| formula | space group | functional | lattice constant a [Å] | lattice constant b [Å] | lattice constant c [Å] |
|---|---|---|---|---|---|
| Hf₂Zr₃NbN₆ | P2/m, #10 | r²SCAN | 5.586 | 3.204 | 7.830 |